Calculations on an ordered monolayer of the thiol C11H24OS (R-SH → RS* + ½ H2, R = 11-hydroxyundecyl) on pristine Co(0001) (4.76 molecules/nm², 1 per cell) with rev-vdW-DF2 (remark: not checked against measurements; uncertain by about 0.2 μB) yield a FM slab spin moment difference, coated minus uncoated of -0.6 μB per molecule.